Within PBE0-D3(BJ)//ωB97X-D3(BJ), the reaction B(NH₂)₃(g) + e⁻ → B(NH₂)₂⁺(g) + NH₂⁻(g) + e⁻ (remark: not checked against measurements) is found to have a 0 K thermochemical threshold energy of 10.54 eV. the gas-phase dissociation MnCpF → MnF + Cp was studied in ωB97M-V//ωB97X-D3(BJ) (remark: not checked against measurements), where its energy required to break the bond at T = 0 K equals 3.35 eV. A Ga atom (bonded to 5 O; 2.65 Å from the defect) at an O vacancy holding one H (charge -1; as H on metal; the missing O was bonded to 4 Ga; nearest metals Ga at 1.2 Å, Ga at 1.5 Å, Ga at 3.2 Å, Ga at 3.4 Å and Ga at 3.4 Å) in non-crystalline Ga₂O₃ was studied in DFT (r2SCAN) (remark: not checked against measurements; a learned potential made the glass; metals trap two of the electrons, and in HSE06 such forms are almost never as stable as charge +1; without the cell's charged background, about 0.2 eV higher per unit of positive charge; with the core hole its sign may differ), where its ΔEB(Ga 1s, initial state) with respect to the pristine-film Ga average equals -0.03 eV and its initial-state chemical shift of the Ga 1s XPS binding energy from the same atom's defect-free value equals -0.09 eV. an O vacancy near the interface of La-doped HfO2/SiO2 on Si(001) (0.3 Å into the amorphous SiO2 from interface 3, the second interface of SiO2 with HfO2, total charge +1, reaction: H in the O vacancy → the vacancy + H on a nearby anion) was studied in HISS (remark: one path at one site in one model; not checked against measurements), where its forward activation energy equals 2.59 eV, its activation energy for the reverse reaction, Ea,r equals 0.43 eV and its reaction energy equals 2.16 eV. substitutional Al on the Ru site in amorphous Ru₃₇Ta₃₇N₂₆ (averaged over sites) was studied in RPBE on r2SCAN geometries (remark: not checked against measurements; a learned potential made the glass; only 1 site gave a value; sites were chosen for an easy hop of the host's atom), where its attractive interaction energy with a neighbouring Ru vacancy (negative if repulsive) equals 0.29 eV, its migration barrier into a neighboring Ru vacancy equals 1.54 eV and its ΔQ relative to Ru self-diffusion (ΔEm − Eb, vacancy mechanism, Eb > 0 for attraction) equals -0.73 eV. hydrolytic Si–Ge cleavage facilitated by aqueous ethylenediamine in a Si(GeH₃)(OH)₂-GeH₃ cluster representing SiGe (3 extra explicit H2O, [etchant] = 1 M, associative pathway) was studied in LC-ωPBE-D3(BJ)/SMD//B3LYP-D4 (remark: this method missed its lab check; ωB97M-V's barriers for Ge and SiGe are far above those from measured etch rates), where its largest free energy barrier at 25 °C measured from the reactants or any preceding minimum equals 46.5 kJ mol⁻¹ and its log10(k_Eyring/s⁻¹) per bond at 25 °C with 1 mol/L etchant equals 4.7. Within rev-vdW-DF2, an interstitial O atom in the subsurface layers of the Al/Co-terminated CoAl(110) slab (O: 1.5 at./nm², strongest-binding site 2.15–4.3 Å deep) (remark: this method missed its lab check on pure metals) is found to have an oxygen absorption energy from H₂O gas with release of H₂ gas (positive = endothermic) of 1.91 eV and an E − E(O on surface) of 2.74 eV. The etch step (*Si)SiCl3 + Cl(g) → *Si• + SiCl4(g) (Cl• breaking the last Si-Si back bond; once the site has reacted with 2 Cl2) on (2×1)-reconstructed Si(100) carrying one Cl on every dimer atom (in-plane supercell area: 1.18 nm2) was studied in transition-state theory on HSE06-D3(BJ)//r2SCAN+rVV10 with a ωB97M-V cluster correction (remark: r2SCAN+rVV10 missed its lab check on barriers; includes the strain of a crowded layer; semilocal DFT tends to lower or remove radicals' barriers; without the halogen atom's spin-orbit coupling), where its log10 of the rate in s⁻¹ at which a free site reacts over the barrier with the gas at 1 Torr, 25 °C equals -2.8, its log10 of the rate in s⁻¹ at which a free site reacts over the barrier with the gas at 1 Torr, 250 °C equals 0.3 and its log10 of the rate in s⁻¹ at which a free site reacts over the barrier with the gas at 1 Torr, 600 °C equals 2.0. Within B2GP-PLYP-D3(BJ)//ωB97X-D3(BJ), the gas-phase dissociative ionization e⁻ + SH(OEt) → SH + OEt⁺ (rearranged) + 2 e⁻ (remark: not checked against measurements) is found to have a 0 K thermochemical threshold energy of 8.76 eV. Within optB88-vdW//r2SCAN+rVV10, the reaction butanal → butanal* (bound by its C and its O) on Cu₂O(100) with 5.6 bridging OH per 100 Å² (model for the native oxide on copper) (1.43 nm² periodic slab model) (remark: not checked against measurements) is found to have a ΔE, separated reactants → adsorbed products of -0.82 eV. The etch step (*O)3SiF + PF3(g) → (*O)2SiF2 + *OPF2 (PF3 breaking the Si-O back bond) on OH-functionalized amorphous SiO₂ at 4.1 OH/nm² (site: Si, initial bonds: F 1.58 Å, O 1.60 Å, O 1.61 Å, O 1.63 Å, bond broken: 1.63 Å, cell area: 1.45 nm²) was studied in r2SCAN+rVV10 (remark: not checked against measurements; one patch of a glass that a learned potential made; one site of one small amorphous model; the reference surface relaxed to a lower form; the surface is metastable, as it has a lower form), where its binding energy of the reactant to the surface (negative if bound) equals -0.44 eV and its energy of the product state with respect to the non-interacting reactants equals -1.29 eV. Vacancy-assisted Mn migration in zirconium mononitride (ZrN) (Fm3̄m, no. 225) (at a N lattice site with a paired N vacancy, rich limits bounded by the pure elements or by spontaneously forming vacancies, no competing compounds included) was studied in RPBE on r2SCAN geometries (remark: the same calculation in r2SCAN missed its lab check; diffusion in real samples may be far faster), where its diffusion activation energy at the equilibrium vacancy concentration under Zr-rich conditions equals 2.17 eV and its diffusion activation energy at the equilibrium vacancy concentration under N-rich conditions equals 4.14 eV. Sr single atom on defective free-standing 1H-WS₂ monolayer with one missing W atom was studied in RPBE on r2SCAN+rVV10 geometries (remark: the same calculation in r2SCAN+rVV10 missed its lab check), where its maximum binding energy over all sites, relative to the free atom (positive = bound) equals 3.72 eV, its transition-state energy relative to the isolated atom, for passage through the sheet equals -2.34 eV, its ΔE at the most stable site, relative to an adatom on the defect-free sheet equals -3.49 eV and its energy change from an adatom on the pristine sheet to the transition state for crossing the sheet equals -2.11 eV. Within r2SCAN+rVV10 on rescaled rev-vdW-DF2 geometries, Al in place of one Si atom 3.0 Å below the Co/Si-terminated CoSi(100) surface (remark: the same calculation in rev-vdW-DF2 missed its lab check on pure metals; the slab may have a lower magnetic state; the clean slab may be magnetic) is found to have an Al-for-Si substitution energy vs. solid aluminum and silicon of 0.07 eV. The reaction Al(HCOO)3* → Al vacancy + Al(HCOO)3(g) at a top Al atom (originally bonded to 5 F) on AlF₃ in the amorphous phase (in-plane supercell area: 1.39 nm2) was studied in HSE06-D3(BJ)//r2SCAN+rVV10 (remark: not checked against measurements; one site of one small amorphous model), where its etch product desorption energy equals 4.00 eV. The reaction Si-CH3 + HCl → Si-Cl + CH4 of one molecule with one Si-CH3 bond in hydrogenated amorphous SiC with 42 atomic percent hydrogen (simulated as Si₄₀C₄₄H₆₀) (at one 1.89 Å bond picked for a low product, with the attacked Si bonded to 4 C, and the leaving C to 3 H and 1 Si at angles of 104°, 109° and 122° to the bond, with the molecule beside it, before it reacts) was studied in r2SCAN+rVV10 (remark: the glass is a bond-switching model), where its distance between the attacked Si and the leaving C equals 1.89 Å, its Si–Cl distance (attacked atom to the molecule's Cl) equals 5.80 Å, its distance between the Cl of the molecule and the transferred H equals 1.31 Å and its d(C_leaving–H_transferred) equals 5.69 Å.